Computed values

Q: What does LDA give for BiO₂ (P4₂/mnm) (uniaxial [001] strain of +1.2%)?
A: The density of states within about 0.2 eV of the Fermi energy is 0.377 states/eV per atom.

Task: estimate the LDA result for C₈Rb (P6/mmm) (uniaxial [0001] strain of +2%).
Answer: density of states within about 0.2 eV of the Fermi energy 0.237 states/eV per atom, strain energy 0.569 meV per atom and σ (uniaxial, tension positive) 0.907 GPa